First-principles data

Compound  Space group  Functional  Remark  Direct absorption onset at α = 1 μm⁻¹ [eV]  Calculated optical absorption onset relative to E_g [eV]  Direct absorption onset at α = 10 μm⁻¹ [eV]  Absorption coefficient at 589 nm from direct transitions [per μm]  Ideal PCE at 0.5 μm absorber thickness (direct transitions only) [%]
C₁₈H₁₀CrO₅  #2  r2SCAN+rVV10 shifted to the HSE06 gap  -  2.89  0.03  2.94  0.00  5.5
ReK₂Br₂Cl₄  #12  r2SCAN+rVV10 shifted to the HSE06 gap  -  3.20  0.34  3.25  0.00  1.6
CsAgSnF6  P312  r2SCAN shifted to the HSE06 gap  -  5.76  1.12  8.07  0.00  0.0
CaPb₂B₂O₆  #12  r2SCAN shifted to the HSE06 gap  -  3.71  0.35  4.25  0.00  0.5
YRbO₂  #166  r2SCAN shifted to the HSE06 gap  -  5.35  0.19  5.69  0.00  0.0
Mn₂KFr₂F₇  #139  r2SCAN+U shifted to the HSE06 gap  -  6.31  1.62  7.50  0.00  0.0
Na5AuO4  C2/m  r2SCAN shifted to the HSE06 gap  -  3.82  0.47  4.26  0.00  0.3
ZnCl₂·3H₂O  #2  r2SCAN+rVV10 shifted to the HSE06 gap  -  6.07  0.13  6.93  0.00  0.0
InPS4  C2221  r2SCAN+rVV10 shifted to the HSE06 gap  -  3.14  0.15  3.53  0.00  3.3
DyN₃O₉  #14  r2SCAN+rVV10 shifted to the HSE06 gap  4f levels left out  5.54  0.19  5.95  0.00  0.0
BaTeF6  P21/c  r2SCAN shifted to the HSE06 gap  -  6.68  0.02  6.74  0.00  0.0
CrK₃Br₆  #14  r2SCAN+U+rVV10 shifted to the HSE06 gap  -  3.42  0.13  3.58  0.00  1.6